SiO2/Si(001) stack (structure 2), O atom (bonded to 2 Si at 1.65 to 1.75 Å with an angle of 142°; 2.5 Å from the defect's centre; 2.1 Å into the Si from the interface) at a regular Si-Si bond with added H (charge -1; 1.6 Å into the Si from the interface) in a stack by hybrid DFT (HSE06) (remark: one small model of the interface) → q_O (IAO, ground state) -0.91 e
SiO2/Si0.75Ge0.25(001) strained to Si, O atom (bonded to 2 Si at 1.64 to 1.65 Å with an angle of 141°; 0.3 Å into the Si0.75Ge0.25 from the interface) in a stack by hybrid DFT (HSE06) (remark: one small model of the interface; the alloy is an ordered stand-in) → q_O (IAO, ground state) -0.88 e
a-HfO2 on a-InGaZnO4, O atom (bonded to 1 Ga at 1.81 Å, 1 Zn at 1.98 Å and 1 In at 2.11 Å; 6.5 Å into the amorphous InGaZnO4 from the interface) in a stack by hybrid DFT (HSE06) (remark: one small model of the interface) → q_O (IAO, ground state) -0.94 e
Al2O3/SiO2 on Si(001), O atom (bonded to 1 Si at 1.57 Å and 1 Al at 1.71 Å with an angle of 153°; 0.4 Å into the amorphous Al2O3 from the SiO2/Al2O3 interface nearest the channel's upper face) in a stack by hybrid DFT (HSE06) (remark: one small model of the interface) → q_O (IAO, ground state) -0.92 e
HfSiO4 on (001) silicon, O atom (bonded to 2 Si at 1.64 Å with an angle of 142°; 4.1 Å from the defect's centre; 0.1 Å into the Si from the interface) at a Si dangling bond (backed by three Si) (charge +1; 1.0 Å into the Si from the interface) in a stack by hybrid DFT (HSE06) (remark: one small model of the interface) → q_O (IAO, ground state) -0.90 e
monoclinic HfO2(001) film on an amorphous SiO2 substrate, O atom (bonded to 3 Hf at 2.06 to 2.16 Å; 3.5 Å from the defect's centre; 3.1 Å into the monoclinic HfO2 from the interface) at an O vacancy with added 2 H (charge +2; 0.9 Å into the monoclinic HfO2 from the interface) in a stack by hybrid DFT (HSE06) (remark: one small model of the interface) → q_O (IAO, ground state) -0.76 e
amorphous HfO2 on amorphous In3GaZn2O8, O atom (bonded to 1 H at 0.97 Å, 2 Hf at 2.17 to 2.27 Å and 1 Zn at 2.22 Å; bonded to the added H; 1.2 Å into the amorphous HfO2 from the interface) at an O vacancy with added H (charge +1; 0.4 Å into the amorphous HfO2 from the interface) in a stack by hybrid DFT (HSE06) (remark: one small model of the interface; atoms move off their sites; the passivant doesn't stay bonded at the defect) → q_O (IAO, ground state) -0.84 e
(100)-oriented orthorhombic HfO2 on amorphous Al2O3, O atom (bonded to 3 Al at 1.79 to 1.96 Å; 4.6 Å into the amorphous Al2O3 from the interface) in a stack by hybrid DFT (HSE06) (remark: one small model of the interface) → q_O (IAO, ground state) -0.89 e